First-principles data

DFT-r2SCAN gives Mo5As4 (I4/m) an rms displacement of Mo along c at 298 K of 0.064 Å, a u_rms,⊥c(Mo, 298 K) of 0.056 Å, an rms displacement of As along c at 298 K of 0.062 Å and a u_rms,⊥c(As, 298 K) of 0.064 Å.
r2SCAN + SOC predicts that n-type carriers in HgGeTe (#156) (remark: The undoped crystal's own electrons and holes change the coefficient by 10 μV/K or more up to 10²¹ per cm³ at 300 K, up to 10²¹ at 600 K and up to 10²¹ at 900 K, and the second set's often at heavier doping and lower temperature too. Those values hang on the overlap, and on giving electrons and holes the same relaxation time. r2SCAN can close a real gap. HSE06 gives these bands no gap) has a peak thermoelectric power factor per relaxation time at room temperature of 1.0 ×10¹⁰ W/(m K² s), a peak thermoelectric power factor per relaxation time at 600 K of 3.4 ×10¹⁰ W/(m K² s) and a peak thermoelectric power factor per relaxation time at 900 K of 7.1 ×10¹⁰ W/(m K² s).
r2SCAN+rVV10 predicts that YSbSe3 (#11) has an averaged Y self-IFC of 116 N/m, an averaged Sb self-IFC of 108 N/m and an averaged Se self-IFC of 87 N/m.
r2SCAN+U and HSE06 predicts that wurtzite CoO (P63mc) has a C11 of 193 GPa, a C12 of 125 GPa, a C13 of 114 GPa, a C33 of 213 GPa and a C44 of 29.9 GPa.
Experiment gives AgGaS2 (I-42d) an electronic permittivity of 5.7 (chalcopyrite). DFT-r2SCAN gives chalcopyrite AgGaS2 (I-42d) a dE_g/dT at room temperature of -0.24 meV/K, a zero-point motion correction to the bandgap of -99 meV, an Eg(300 K) − Eg(static lattice) of -130 meV, a temperature-induced bandgap shift from 0 K to 300 K of -31 meV and a mean optical dielectric constant of 6.20.
r2SCAN + SOC predicts that holes in the valence band of yttrium niobium rhodium antimonide (YNbRh2Sb2) (#31) (remark: The undoped crystal's own electrons and holes change the coefficient by 10 μV/K or more up to 10¹⁸ per cm³ at 600 K and up to 10¹⁹ at 900 K, and the second set's often at heavier doping and lower temperature too. Those values hang on the gap, and on giving electrons and holes the same relaxation time. HSE06 gives these bands a gap of 1.07 eV) has a S at carrier concentration 1e+18 cm⁻³ and T = 900 K of 72 uV/K, a S at carrier concentration 1e+19 cm⁻³ and T = 900 K of 422 uV/K, a S at carrier concentration 1e+20 cm⁻³ and T = 900 K of 297 uV/K and a S at carrier concentration 1e+21 cm⁻³ and T = 900 K of 152 uV/K.
r2SCAN+rVV10 gives CaLaAsTe (#160) (T = 600 K) a 50% thermal conductivity accumulation frequency of 55 cm⁻¹ and a 90% thermal conductivity accumulation frequency of 103 cm⁻¹.
r2SCAN and HSE06 gives barium hexahydroxocuprate(II) (#14) a strongest infrared line wavenumber of 3463 cm⁻¹, an intensity of the strongest IR band of 2107 km/mol, a total infrared intensity of 8929 km/mol and a wavenumber of the highest-lying longitudinal polar phonon of 3714 cm⁻¹.
DFT-r2SCAN gives strontium bismuth oxide (Sr2Bi2O5) (#11) an rms atomic displacement of strontium per Cartesian direction at 0 K of 0.041 Å, an rms atomic displacement of bismuth per Cartesian direction at 0 K of 0.033 Å and an rms atomic displacement of oxygen per Cartesian direction at 0 K of 0.064 Å.
r2SCAN+U gives iron(II) aluminate (#141) (T = 300 K) a 50% thermal conductivity accumulation frequency of 91 cm⁻¹ and a 90% thermal conductivity accumulation frequency of 320 cm⁻¹.
DFT-r2SCAN predicts that Cs2In2(Te4O10)(TeO3)2 (P-1) has a wavenumber of the highest-lying longitudinal polar phonon of 789 cm⁻¹.
DFT-r2SCAN gives palladium tin sulfide (PdSnS) (#29) (T = 600 K) a median mean free path Λ of thermal energy carriers of 54 nm, a median phonon group velocity (heat-carrying modes) of 2.4 km/s and a κ-weighted median phonon relaxation time of 18 ps.
DFT-r2SCAN predicts that Ni2TiIn (Fm-3m) has a F_vib(50 K) of 29 meV atom⁻¹, a F_vib(100 K) of 25 meV atom⁻¹, a F_vib(200 K) of 5 meV atom⁻¹, a F_vib(298 K) of -25 meV atom⁻¹, a F_vib(600 K) of -163 meV atom⁻¹ and a F_vib(1000 K) of -404 meV atom⁻¹.
DFT-r2SCAN predicts that HoPS (#62) (T = 300 K) has a size of cubic forces relative to harmonic forces in per cent for classical thermal motion of 17, a % of heat-carrying phonon scattering from 4ph processes of 5 and a wave-like tunneling share of κL in percent of 3.
r2SCAN+U gives CuCoCrO4 (P4122) (at 300 K) a size of cubic forces relative to harmonic forces in per cent for classical thermal motion of 14, a % of heat-carrying phonon scattering from 4ph processes of 10 and a wave-like tunneling share of κL in percent of 9.
HSE06 + SOC gives holes in the valence band of bismuth zinc oxide (BiZnO3) (#146) a S at carrier concentration 1e+18 cm⁻³ and T = 600 K of 765 uV/K, a S at carrier concentration 1e+19 cm⁻³ and T = 600 K of 567 uV/K, a S at carrier concentration 1e+20 cm⁻³ and T = 600 K of 368 uV/K and a S at carrier concentration 1e+21 cm⁻³ and T = 600 K of 171 uV/K.
r2SCAN+U predicts that MnP2O7 (#2) (T = 600 K) has a 50% thermal conductivity accumulation frequency of 85 cm⁻¹ and a 90% thermal conductivity accumulation frequency of 327 cm⁻¹.
DFT-r2SCAN gives strontium yttrium iridium oxide (Sr3YIrO6) (#167) a VBM shift per unit temperature at room temperature excluding lattice expansion of 0.41 meV/K, a VBM ZPR (fixed lattice) of 271 meV and a valence band edge shift at room temperature (fixed lattice) of 331 meV.
DFT-r2SCAN gives Ca5Al2Si2N8 (#60) (T = 300 K) a κph of 4.5 W/mK, a lattice contribution to thermal conductivity in the isotopically pure limit of 4.6 W/mK, a phonon thermal conductivity for a grain size of 100 nm of 3.3 W/mK, a lattice thermal diffusivity (D_lat) of 2.0 mm²/s, a ρc_v of 2.29 MJ/(m³ K) and a heat-capacity-weighted anharmonic linewidth-to-frequency ratio in percent of 1.7.
r2SCAN + SOC predicts that holes in the valence band of Ag2CdSnTe3S (#8) (remark: The undoped crystal's own electrons and holes change the coefficient by 10 μV/K or more up to 10¹⁸ per cm³ at 300 K, up to 10¹⁹ at 600 K and up to 10²⁰ at 900 K, and the second set's often at heavier doping and lower temperature too. Those values, of which some even have their sign reversed, hang on the gap, and on giving electrons and holes the same relaxation time. r2SCAN usually makes a gap too narrow. HSE06 gives these bands a gap of 0.57 eV) has a S at carrier concentration 1e+18 cm⁻³ and T = 600 K of -41 uV/K, a S at carrier concentration 1e+19 cm⁻³ and T = 600 K of 290 uV/K, a S at carrier concentration 1e+20 cm⁻³ and T = 600 K of 208 uV/K and a S at carrier concentration 1e+21 cm⁻³ and T = 600 K of 96 uV/K.
DFT-r2SCAN predicts that magnesium cadmium oxide (Mg5CdO6) (#12) has a linear strain along a (%) per 1% increase in volume of 0.33, an axial strain εb (%) at a volume strain of 1% of 0.34 and a percentage lattice strain Δc/c at 1% volume dilatation of 0.33.
DFT-r2SCAN predicts that titanium niobium carbide (Ti3Nb2C4) (#12) has a phonon cutoff frequency of 705 cm⁻¹, a mean phonon frequency of 411 cm⁻¹, an equivalent Debye temperature for the first phonon frequency moment of 788 K, a maximum phonon gap of 114 cm⁻¹, a zero-point vibrational energy of 76.4 meV atom⁻¹ and a cv at 298 K of 0.426 J g⁻¹ K⁻¹.
DFT-r2SCAN predicts that Mg(IO3)2 (P21) has a shortest I–O distance of 1.81 Å and a shortest Mg–O distance of 2.06 Å.
r2SCAN + SOC predicts that holes in the valence band of dimagnesium nickel tetrahydride (#15) has a S at carrier concentration 1e+18 cm⁻³ and T = 600 K of 768 uV/K, a S at carrier concentration 1e+19 cm⁻³ and T = 600 K of 570 uV/K, a S at carrier concentration 1e+20 cm⁻³ and T = 600 K of 372 uV/K and a S at carrier concentration 1e+21 cm⁻³ and T = 600 K of 181 uV/K.